| compound | space group | functional | absorption coefficient at 589 nm from direct transitions [per μm] | ideal solar cell efficiency for a 0.5 μm thick absorber with direct absorption only [%] |
|---|---|---|---|---|
| Fr2AgGaCl6 | Fm-3m | r2SCAN+rVV10 shifted to the HSE06 gap | 0.00 | 5.5 |
| K3PoF | Pm-3m | r2SCAN shifted to the HSE06 gap + spin-orbit coupling | 0.00 | 18.4 |
| HfOsBe4 | F-43m | r2SCAN shifted to the HSE06 gap | 22 | 14.1 |
| Fr2AgSbI6 | Fm-3m | r2SCAN+rVV10 shifted to the HSE06 gap | 23 | 7.2 |